Simulation summary

| Compound | Case | Theory | Remark | VBM of the upper half of the slab vs. vacuum [eV] | LUMO level of the upper half of the slab relative to vacuum [eV] |
|---|---|---|---|---|---|
| tetragonal SrTiO3(001) (TiO2 termination), clean at the outset, carrying 0.8 adsorbed HCl per nm² | surface unit cell of 1.21 nm² | r2SCAN+rVV10 | - | -6.37 | -4.39 |
| Si0.5Ge0.5(100)-(2×1), with one H on each dimer atom, after adsorbing 2.4 HCl per nm² | 1.23 nm² cell | r2SCAN+rVV10 | a rebuilt layer, which a real surface needn't reach; one random arrangement of the alloy; this method missed its lab check on level shifts | -5.39 | -3.79 |